DFT results

r²SCAN with HSE06 band edges predicts that a Sb dopant on an Al site in YAG (Y₃Al₅O₁₂) (substitutional 16a site bonded to 6 O, mean bond length at the site 1.92 Å, chemical-potential limit that minimises the formation energy, μ_Sb − μ_Sb(elemental) = -0.47 eV, μ_Al − μ_Al(elemental) = -5.13 eV) (remark: not checked against measurements) has a formation energy in the +2 charge state with the Fermi level at the valence band maximum of -5.39 eV, a formation energy in the +1 charge state with the Fermi level at the valence band maximum of -0.98 eV, a formation energy in the 0 charge state with the Fermi level at the valence band maximum of 2.87 eV and a defect formation energy at mid-gap of 0.87 eV.
r²SCAN+rVV10 predicts that one potassium atom on an unsupported 1T-phase TiS₂ monolayer with one sulfur vacancy on the upper side (adsorption from the upper side, relaxed) (remark: this method missed its lab check) has an out-of-plane position relative to the sheet centre plane of 3.77 Å.
LAK ΔSCF on r²SCAN geometries predicts that an O atom (neighbours Ga at 1.84 Å (which has 5 O), Zn at 1.88 Å (4 O), In at 2.09 Å (5 O); 2.75 Å from the defect) at interstitial H (charge -1; as H on metal; nearest metals In at 1.9 Å, In at 1.9 Å, Ga at 3.2 Å, Ga at 3.2 Å and Zn at 3.3 Å) in low-density amorphous InGaZnO₄ (4.75 g/cm³) (remark: not checked against measurements; a learned potential made the glass; usually not the lowest form at this charge; includes a lasting rearrangement of the glass; without the cell's charged background, about 0.2 eV higher per unit of positive charge) has an O 1s core-level shift (CLS) from the mean O binding energy in the pristine film of -0.79 eV.
r²SCAN+rVV10//rev-vdW-DF2 predicts that the reaction CH2CHCHC* → CHCHCHC* + H* on Al-terminated θ-CuAl2(001) (remark: not checked against measurements) has a reaction energy relative to isolated adsorbed species, without coadsorbate interactions of 0.62 eV.